Calculated properties

Within r2SCAN+rVV10, a ferroelectric o-phase (Pca21) Hf0.5Zr0.5O2 (001) layer between two grounded Ti-terminated TiN (111) contacts (8 cation planes thick, ordered alloy, rock-salt TiN strained to fit the film, abrupt single-domain model, polarization counted from cubic fluorite, polarized from bottom to top, with one O vacancy in the outermost layer at the top interface, one per 79 Å², neutral cell, planes counted from the interface that the polarization points away from) (remark: not checked against measurements; the film became distorted at an interface) is found to have a density of states at the Fermi level in cation plane 3 of 0.0017 per eV per cation, a density of states at the Fermi level in cation plane 4 of 0.00029 per eV per cation and a density of states at the Fermi level in cation plane 6 of 0.020 per eV per cation.